Computed values

crystal  case  method  remark  ETS relative to neutral DB + NH₃(g) [eV]
silicon dangling bond backed by one germanium, one oxygen and one silicon atom near the interface of HfO₂/SiO₂ on Si₀.₇₅Ge₀.₂₅(001) strained to the silicon lattice  0.6 Å into the Si0.75Ge0.25 from interface 1, the upper (001) face of Si0.75Ge0.25 against SiO2, total charge 0, reaction: Si• + NH3 → Si-NH2 + H  r2SCAN+rVV10  one path at one site in one model; the bonds that change differ from those named; the released atom ends up bonded, not free; not checked against measurements  0.04